1. Sc₂S₃ (space group R3̄m): r2SCAN+rVV10 formation enthalpy -2.14 eV/atom; vs experiment: Sc2S3 (Fddd): formation enthalpy = -1171.5 kJ/mol (298 K)
2. MgTiO2 (space group P63/mmc): r2SCAN+U ρ 4.60 g/cc, energy above the convex hull of competing phases 62 meV per atom
3. CoRh₃O₆ (space group Pna2₁): r2SCAN+U theoretical VBM–CBM gap 0.21 eV
4. Li₂GaGe(0001) surface (space group P3̄m1): PBEsol E_vac − EF 2.56 eV